Simulation summary

At the B2GP-PLYP-D3(BJ)//ωB97X-D3(BJ) level, the gas-phase ion-pair formation e⁻ + CuCp(py) → CuCp⁻ + pyridine⁺ + e⁻ (py: pyridine) (remark: not checked against measurements; a structure keeps a stray imaginary mode) shows a 0 K thermochemical limit for the reaction of 10.06 eV.